Calculated properties

Compound; Symmetry; Method; Result
SrGe2O5; P-1; r²SCAN; "relative change in cell parameter a (%) for a relative volume change of 1% 0.51; percentage b-axis strain at 1% volumetric strain 0.18; Δc/c (%) per 1% ΔV/V 0.22"
LaScSi; I4/mmm; r²SCAN; "relative change in cell parameter a (%) for a relative volume change of 1% 0.33; Δc/c (%) per 1% ΔV/V 0.34"
AgCdAlTe3; Cm; r2SCAN+rVV10; "relative change in cell parameter a (%) for a relative volume change of 1% 0.31; percentage b-axis strain at 1% volumetric strain 0.37; Δc/c (%) per 1% ΔV/V 0.30"
strontium pyroantimonate weberite; -; r²SCAN; "relative change in cell parameter a (%) for a relative volume change of 1% 0.31; percentage b-axis strain at 1% volumetric strain 0.33; Δc/c (%) per 1% ΔV/V 0.37"
HoRe2; P63/mmc; r²SCAN; "relative change in cell parameter a (%) for a relative volume change of 1% 0.33; Δc/c (%) per 1% ΔV/V 0.34"
CuFe2InSe4; I-42m; r²SCAN; "relative change in cell parameter a (%) for a relative volume change of 1% 0.35; Δc/c (%) per 1% ΔV/V 0.30"
platinum cobalt oxide; R-3m; r2SCAN+U; "relative change in cell parameter a (%) for a relative volume change of 1% 0.41; Δc/c (%) per 1% ΔV/V 0.18"
InCr2VO6; R3; r2SCAN+U; "relative change in cell parameter a (%) for a relative volume change of 1% 0.28; Δc/c (%) per 1% ΔV/V 0.44"
CaMg(AsO4)F; C2/c; r²SCAN; "relative change in cell parameter a (%) for a relative volume change of 1% 0.37; percentage b-axis strain at 1% volumetric strain 0.20; Δc/c (%) per 1% ΔV/V 0.45"
strontium triarsenide; C2/m; r2SCAN+rVV10; "relative change in cell parameter a (%) for a relative volume change of 1% 0.26; percentage b-axis strain at 1% volumetric strain 0.32; Δc/c (%) per 1% ΔV/V 0.43"
tetragonal silicon(IV) sulfide; -; r²SCAN; "relative change in cell parameter a (%) for a relative volume change of 1% 0.51; Δc/c (%) per 1% ΔV/V -0.03"
Zr5Ir3; P63/mcm; r²SCAN; "relative change in cell parameter a (%) for a relative volume change of 1% 0.26; Δc/c (%) per 1% ΔV/V 0.48"
YPd2Ga; Pnma; r²SCAN; "relative change in cell parameter a (%) for a relative volume change of 1% 0.46; percentage b-axis strain at 1% volumetric strain 0.16; Δc/c (%) per 1% ΔV/V 0.38"
Al7BN8; Cm; r²SCAN; "relative change in cell parameter a (%) for a relative volume change of 1% 0.35; percentage b-axis strain at 1% volumetric strain 0.34; Δc/c (%) per 1% ΔV/V 0.34"
Ca4Bi2O; I4/mmm; r2SCAN+rVV10; "relative change in cell parameter a (%) for a relative volume change of 1% 0.31; Δc/c (%) per 1% ΔV/V 0.38"
KNiPS4; P42/mnm; r2SCAN+rVV10; "relative change in cell parameter a (%) for a relative volume change of 1% 0.17; Δc/c (%) per 1% ΔV/V 0.65"
Hf4CN3; R-3m; r²SCAN; "relative change in cell parameter a (%) for a relative volume change of 1% 0.33; Δc/c (%) per 1% ΔV/V 0.34"
V; Pmma; r²SCAN; "relative change in cell parameter a (%) for a relative volume change of 1% 0.36; percentage b-axis strain at 1% volumetric strain 0.32; Δc/c (%) per 1% ΔV/V 0.32"
Cd2SeS; P-4m2; r2SCAN+rVV10; "relative change in cell parameter a (%) for a relative volume change of 1% 0.33; Δc/c (%) per 1% ΔV/V 0.33"
Ti5Ga3; P63/mcm; r²SCAN; "relative change in cell parameter a (%) for a relative volume change of 1% 0.30; Δc/c (%) per 1% ΔV/V 0.39"
CaIrO3; Pnma; r²SCAN; "relative change in cell parameter a (%) for a relative volume change of 1% 0.14; percentage b-axis strain at 1% volumetric strain 0.37; Δc/c (%) per 1% ΔV/V 0.49"
ordered CdSe0.25S0.75; R3m; r2SCAN+rVV10; "relative change in cell parameter a (%) for a relative volume change of 1% 0.34; Δc/c (%) per 1% ΔV/V 0.33"
MgZnO2; I-42d; r²SCAN; "relative change in cell parameter a (%) for a relative volume change of 1% 0.35; Δc/c (%) per 1% ΔV/V 0.29"
orthorhombic indium(III) tungstate; -; r²SCAN; "relative change in cell parameter a (%) for a relative volume change of 1% 0.59; percentage b-axis strain at 1% volumetric strain 0.16; Δc/c (%) per 1% ΔV/V 0.25"